HSEsol run on (110)-oriented PtY5Zn4 surface (P4/mmm), 10.0 Å film (remark: doubtful: it includes the strain energy of another functional's geometry) finished: surface energy γ = 1.25 J m-2
DFT-PBEsol run on (010)-oriented iridium diphosphide surface (P21/c), 11.6 Å film finished: surface energy γ = 1.99 J m-2
DFT (LDA) run on Ga2BP3 (Cm), (010) surface, 16.3 Å film (remark: doubtful: it includes the strain energy of another functional's geometry) finished: surface energy γ = 1.06 J m-2
DFT-HSE06 run on (11-20)-oriented Al3Pd4Ti surface (R-3m), 8.7 Å film (remark: doubtful: it includes the strain energy of another functional's geometry) finished: surface energy γ = 1.42 J m-2
DFT-HSE06 run on (100)-oriented CHf3Sb surface (Cmcm), 7.0 Å film (remark: doubtful: it includes the strain energy of another functional's geometry) finished: surface energy γ = 2.20 J m-2
DFT-r2SCAN run on (110)-oriented NiRu4 surface (Immm), 8.6 Å film finished: surface energy γ = 2.56 J m-2
PET-OMat-S (machine-learned potential) run on (10-10)-oriented Ca2Pd surface (P-62m), 20.5 Å film finished: surface energy γ = 0.38 J m-2
DFT-r2SCAN run on Ti2Mo3 (C2/m), (100) surface, 12.7 Å film finished: surface energy γ = 2.44 J m-2
vdW-DF run on (100)-oriented AuNbRu surface (Cmcm), 4.6 Å film (remark: doubtful: it includes the strain energy of another functional's geometry) finished: surface energy γ = 2.02 J m-2
optB88-vdW run on (100)-oriented Ag2GaSr2 surface (C2/c), 10.0 Å film (remark: doubtful: it includes the strain energy of another functional's geometry) finished: surface energy γ = 0.82 J m-2
DFT-PBEsol run on (10-11)-oriented Ag2Al2Cu surface (R-3m), 4.9 Å film (remark: doubtful: the reference from which the result counts may be unsound) finished: surface energy γ = 1.17 J m-2
r2SCAN+D3(BJ) run on (11-20)-oriented Cu2Ga2MgSc surface (P-3m1), 6.4 Å film finished: surface energy γ = 1.79 J m-2